Calculated properties

Hf₂Cu₃ in I4/mmm, No. 139 / r2SCAN / plasma frequency 2.95 eV / rms Fermi velocity 3.33 ×10⁵ m/s / resistivity times mean free path 20.4 ×10⁻¹⁶ Ω m² / lowest plasma frequency 2.05 eV / highest plasma frequency 3.31 eV / resistivity times mean free path along best axis 16.4 ×10⁻¹⁶ Ω m²
Ta₂NiP in Amm2, No. 38 / r2SCAN / elastic constant (C11) 398 GPa / elastic constant (C12) 200 GPa / elastic constant (C13) 171 GPa / elastic constant (C22) 323 GPa / elastic constant (C23) 191 GPa / elastic constant (C33) 381 GPa
Rb₂MgSiS₄ in Fddd, No. 70 / r²SCAN+rVV10 / electron mass (along a) 0.32 m_e / electron mass (along b) 0.36 m_e / electron mass (along c) 0.40 m_e
Tl₃NiMn₂Cl₉ in P3̄m1, No. 164 / r²SCAN+U / electron density of states mass 4.4 m_e / effective density of conduction states at 300 K 2.3e+20 per cm³ / distance to the next conduction band of its spin 0.23 eV / hole mass 3.9 m_e / hole density of states mass 10 m_e / effective density of valence states at 300 K 8.2e+20 per cm³
Ba₂PdBi₅ in I4mm, No. 107 / r²SCAN+rVV10 / plasma frequency 3.77 eV / rms Fermi velocity 6.72 ×10⁵ m/s / resistivity times mean free path 25.0 ×10⁻¹⁶ Ω m² / lowest plasma frequency 3.04 eV / highest plasma frequency 4.08 eV / resistivity times mean free path along best axis 21.8 ×10⁻¹⁶ Ω m²
TlH₂Br₃ in C2/c, No. 15 / r²SCAN with spin–orbit coupling / valence spin splitting 0.00 meV / valence spin splitting coefficient α 0.00 eV Å / conduction spin splitting 0.00 meV / conduction spin splitting coefficient α 0.00 eV Å
CoCrO₄ in I4₁md, No. 109 / r²SCAN+U / mean Bader basin volume (Co) 6.8 Å³ / mean Bader basin volume (Cr) 6.5 Å³ / mean Bader basin volume (O) 10.2 Å³
RhBi₂ in Pnnm, No. 58 / r²SCAN+rVV10 / permittivity at 633 nm (ε1) 14 / permittivity at 633 nm (ε2) 24
Rb₂CdSnO₄ in I4̄, No. 82 / HSE06 / calculated least direct gap 3.17 eV / calculated band gap with spin-orbit coupling 3.17 eV / calculated least direct gap with spin-orbit coupling 3.17 eV
Ba₂VH₆ in Fm3̄m, No. 225 / HSE06 / calculated band gap 2.92 eV
Ba4Se3S in R-3m / r²SCAN+rVV10 / elastic constant (C11) 72.5 GPa / elastic constant (C12) 22.7 GPa / elastic constant (C13) 31.0 GPa / elastic constant (C33) 64.1 GPa / elastic constant (C44) 33.4 GPa / elastic constant (C14) -11.7 GPa
Sc3PdAu2In3 in P-62m / r2SCAN / mean interband ε2 from 800 to 2500 nm 25
Ba₂AlTeO₆ in R3̄m, No. 166 / r²SCAN shifted to the HSE06 gap / refractive index at 589 nm (across c) 2.02 / refractive index at 589 nm (along c) 2.04
EuCo2(AsO4)2 in R-3 / r²SCAN+U / volume 12.2 Å³/atom
C₃H₇O₈Yb in P1̄, No. 2 / r²SCAN+rVV10 / mean Bader charge (Yb) 2.27 e / mean Bader charge (H) 0.42 e / mean Bader charge (C) 1.69 e / mean Bader charge (O) -1.28 e
CaLa in P3̄m1, No. 164 / r2SCAN / width of hyperbolic range 0.00 eV / mean interband ε2 from 800 to 2500 nm 35
NiPtCrO6 in P-31c / r²SCAN+U / elastic constant (C11) 293 GPa / elastic constant (C12) 147 GPa / elastic constant (C13) 123 GPa / elastic constant (C33) 192 GPa / elastic constant (C44) 92.4 GPa / elastic constant (C15) -20.2 GPa
Fe₂RhCu in Cmmm, No. 65 / r2SCAN / plasma frequency 5.82 eV / rms Fermi velocity 5.40 ×10⁵ m/s / resistivity times mean free path 9.31 ×10⁻¹⁶ Ω m² / lowest plasma frequency 5.51 eV / highest plasma frequency 6.18 eV / resistivity times mean free path along best axis 8.21 ×10⁻¹⁶ Ω m²
FrAlPo2 in C2/c / r²SCAN+rVV10 / formation energy -0.74 eV/atom
Ca2RuO4 in I4/mmm / r2SCAN / absorption of a small sphere in water (400 to 700 nm) 6.5 μm²/μm³ / absorption of a small sphere in water (700 to 1350 nm) 16 μm²/μm³
C₂₂H₃₀FeO₄ in P1̄, No. 2 / HSE06 / calculated least direct gap 5.12 eV / calculated band gap with spin-orbit coupling 5.09 eV
BaScSb in I4/mmm, No. 139 / r²SCAN+rVV10 / mean interband ε2 from 800 to 2500 nm 12
ScCu₃Zn₂ in P6₃/mmc, No. 194 / r2SCAN / mean Bader charge (Sc) 1.61 e / mean Bader charge (Cu) -0.51 e / mean Bader charge (Zn) -0.04 e
BaPdIrO₆ in P312, No. 149 / r2SCAN / field gradient Vzz (Ba) -14.1 ×10²¹ V/m² / field gradient's asymmetry (Ba) 0.00 / quadrupole coupling size (Ba) 80.5 MHz / highest NQR line (Ba) 40.2 MHz / field gradient Vzz (O) -8.34 ×10²¹ V/m² / field gradient's asymmetry (O) 0.81
BiFeO₃ in R3m, No. 160 / GW (G0W0@r²SCAN) / calculated band gap 2.84 eV
CaLaCuS₃ in Pnma, No. 62 / r2SCAN / nearest neighbours (Cu–S) 2.31 Å / nearest neighbours (La–S) 2.87 Å / nearest neighbours (Ca–S) 2.90 Å
Zr7Rh3 in P63mc / r2SCAN / reflectance (450 nm) 51 % / reflectance (550 nm) 56 % / reflectance (633 nm) 59 % / reflectance (650 nm) 59 %
Ni₂I₃Br in C2/m, No. 12 / r²SCAN+U+rVV10 / formation energy -0.37 eV/atom
Na2Y3(TeO3)4Cl3 in C2/c / r²SCAN shifted to the HSE06 gap / refractive index at long wavelengths 1.95 / electronic permittivity 3.82 / refractive index at 589 nm 2.00 / birefringence at long wavelengths 0.060 / birefringence at 589 nm 0.066 / Abbe number 28
Cs₃Pm₂TmTe₆ in C2/m, No. 12 / r²SCAN+rVV10 shifted to the HSE06 gap (remark: 4f levels left out) / calculated onset above band gap 0.82 eV / onset of direct absorption at 10 per μm 2.79 eV / direct absorption at 589 nm 0.00 per μm / efficiency of an ideal solar cell 0.5 μm thick by direct absorption 6.0 %
Hf₃Zr₃CuSb₂ in P6̄2m, No. 189 / r2SCAN / electrons per atom (filled shells, Hf 5d) 3.2 / band centre from the Fermi level (filled shells, Hf 5d) -1.77 eV / electrons per atom (filled shells, Zr 4d) 3.2 / band centre from the Fermi level (filled shells, Zr 4d) -1.67 eV / electrons per atom (filled shells, Cu 3d) 9.5 / band centre from the Fermi level (filled shells, Cu 3d) -3.78 eV
Sr₂Ag₇Al₃ in P2/m, No. 10 / r2SCAN / volume 20.9 Å³/atom